Computed values

[r2SCAN+rVV10] Hg₃Te₂Br₂ in I2₁3: enthalpy of formation = -0.41 eV per atom